DFT results

protonolysis channel of the gas-phase IrCl(CO)3 + (CH3)3CNH2 reaction leading to Ir((CH3)3CNH)(CO)3 + HCl / ωB97X-D3(BJ) / new Ir–N bond length in the first product: 1.97 Å / Ir-N Mayer BO (bond formed, product 1): 0.83 / net atomic charge of Ir in the first product by Hirshfeld partitioning: 0.04 e / newly formed H–Cl bond distance in product 2: 1.28 Å / MBO(H–Cl) for the new bond in the second product: 0.99
gas-phase protolysis Ir(acac)(CO)2 + (CH3)3CNH2 → Ir((CH3)3CNH)(CO)2 + Hacac, Hacac: acetylacetone (enol), acac: acetylacetonate / ωB97X-D3(BJ) / new Ir–N bond length in the first product: 1.91 Å / Ir-N Mayer BO (bond formed, product 1): 1.13 / net atomic charge of Ir in the first product by Hirshfeld partitioning: 0.07 e / newly formed H–O bond distance in product 2: 1.01 Å / MBO(H–O) for the new bond in the second product: 0.86
gas-phase protolysis Ir(CH2CHCHCH2)Cp + N2H4 → Ir(CH2CHCHCH2)(NH2NH) + CpH / ωB97X-D3(BJ) / new Ir–N bond length in the first product: 1.99 Å / Ir-N Mayer BO (bond formed, product 1): 1.32 / net atomic charge of Ir in the first product by Hirshfeld partitioning: 0.10 e / newly formed H–C bond distance in product 2: 1.11 Å / MBO(H–C) for the new bond in the second product: 0.92